With r2SCAN, we obtain for a carbon-for-nitrogen substitution in w-InN (neutral charge state with 1 unpaired electron) (remark: rough, as its electronic state depends on the k-points) a displacement of C from the lattice site of 0.02 Å.